DFT results

When Zr(NMe2)4 adsorbed on Si(100)-(2×1), with one Cl on each dimer atom (coverage 0.85 per nm², reacted: split into ZrC6H18N3Cl (with Cl from the surface, unbound) and C2H6N (on Si), 1 Zr-N bond opened) is calculated with rev-vdW-DF2//r2SCAN+rVV10 (remark: not checked against measurements; other products may be lower), the E<sub>ads</sub> for reactive adsorption from the gas phase (negative if exothermic) is -0.68 eV.